With PBEsol+D3(BJ), we obtain for trigonal copper indium phosphorus selenide (space group No. 163) (remark: doubtful: it includes the strain energy of another functional's geometry) a formation energy of -0.15 eV per atom.

With revPBE+D3(BJ), we obtain for rhombohedral ordered AlP0.5As0.5 (space group No. 160) (remark: doubtful: it includes the strain energy of another functional's geometry) a formation energy of -0.44 eV per atom.

With DFT (PBEsol), we obtain for tetragonal TaVRu2 (space group No. 123) a formation energy of -0.27 eV per atom.

With rev-vdW-DF2, we obtain for a 2D form of monoclinic TaSnS3Se (space group No. 6) (1-layer slab) a formation energy of -0.66 eV per atom.

Calculations on monoclinic Mo2Pt4NiSi5 (space group No. 6) with r2SCAN meta-GGA yield a formation energy of -0.48 eV per atom.

Calculations on rhombohedral Au6SbAsS6 (space group No. 146) with LAK (remark: doubtful: it includes the strain energy of another functional's geometry) yield a formation energy of -0.20 eV per atom.

With SevenNet-l3i5 (machine-learned potential), we obtain for rhombohedral CoAl4 (space group No. 166) a formation energy of -0.14 eV per atom. As measured, CoAl4 (γ) has a formation enthalpy of -161 kJ/mol.

With PET-OMAD-S (machine-learned potential), we obtain for InAlSb2 (space group I-42d) a formation energy of -0.09 eV per atom.

With DFT (PBEsol), we obtain for Zr5CuSn3 (space group P63/mcm) (remark: doubtful: it includes the strain energy of another functional's geometry) a formation energy of -0.61 eV per atom.

With PET-OMAD-S (machine-learned potential), we obtain for InAlNSb (space group P3m1) a formation energy of -0.01 eV per atom.

With DFT (PBE), we obtain for rhombohedral ordered Mg0.5Cd0.5Al0.5In1.5S4 (space group No. 160) a formation energy of -0.78 eV per atom.

With r2SCAN meta-GGA, we obtain for orthorhombic InGaAl10As12 (space group No. 38) a formation energy of -0.59 eV per atom.

With PET-OMat-S (machine-learned potential), we obtain for monoclinic FeMoGe2 (space group No. 4) a formation energy of -0.05 eV per atom.

With DFT (PBE), we obtain for Ca4MgPb3Ge4 (space group P-43m) a formation energy of -0.29 eV per atom.

With MACE-MPA-0 (machine-learned potential), we obtain for TiTaSi2 (space group Immm) a formation energy of -0.39 eV per atom.

With DFT (PBEsol), we obtain for rutile tungsten(IV) oxide a formation energy of -1.97 eV per atom. Experimentally, WO2 (P21/c) has a formation enthalpy of -580 kJ/mol (298 K).

With PW91, we obtain for hexagonal CoCu (space group No. 187) (remark: doubtful: it includes the strain energy of another functional's geometry) a formation energy of 0.17 eV per atom.

Calculations on trigonal InGa2B3N3P3 (space group No. 157) with DFT (PBEsol) (remark: doubtful: it includes the strain energy of another functional's geometry) yield a formation energy of -0.36 eV per atom.

With DFT (PBEsol), we obtain for orthorhombic ditantalum pentoxide (space group No. 65) (remark: doubtful: it includes the strain energy of another functional's geometry) a formation energy of -2.89 eV per atom. When Ta2O5 (phase not stated) is measured, the formation enthalpy is -489 kcal/mol (298 K).

Calculations on trigonal Al2NP (space group No. 156) with DFT (PBE) yield a formation energy of -0.68 eV per atom.

With r2SCAN+rVV10, we obtain for rhombohedral ordered In0.4Ga0.2Al0.4As (space group No. 160) (remark: doubtful: it includes the strain energy of another functional's geometry) a formation energy of -0.45 eV per atom.

Calculations on LiInSe2 (space group Pna21) with DFT (PBEsol) yield a formation energy of -0.84 eV per atom.

Calculations on ZrGe2Si3N8 (space group Pm) with PW91 (remark: doubtful: it includes the strain energy of another functional's geometry) yield a formation energy of -0.74 eV per atom.

Calculations on orthorhombic dicesium telluride (space group No. 62) with DFT (PBEsol) yield a formation energy of -1.04 eV per atom. Experiment gives it a formation enthalpy of -361.42 kJ/mol, or -1.2486 eV/atom (solution calorimetry).

With DFT (PBEsol), we obtain for Ge2SnN4 (space group Pm) (remark: doubtful) a formation energy of 0.02 eV per atom.

With MACE-MPA-0 (machine-learned potential), we obtain for hexagonal K3B2Nb3O12 (space group No. 189) a formation energy of -2.63 eV per atom.

Calculations on a 2D form of rhombohedral GeBi2SeTe3 (space group No. 160) (1-layer slab) with rev-vdW-DF2 yield a formation energy of -0.18 eV per atom.

With DFT (PBEsol), we obtain for rhombohedral ordered CdSn0.5Ge0.5O3 (space group No. 146) a formation energy of -1.48 eV per atom.

With DFT-LDA, we obtain for CsVF4 (space group P-62m) (remark: doubtful: it includes the strain energy of another functional's geometry) a formation energy of -3.07 eV per atom.

With vdW-DF-C09, we obtain for a 2D form of rhombohedral Sb2SeTe2 (space group No. 160) (1-layer slab) a formation energy of -0.09 eV per atom.

With DFT (PBEsol), we obtain for AgCuIn4 (space group I422) a formation energy of -0.02 eV per atom.

With DFT (PBE), we obtain for tetragonal diiron arsenide (space group No. 129) (remark: doubtful: it includes the strain energy of another functional's geometry) a formation energy of -0.03 eV per atom.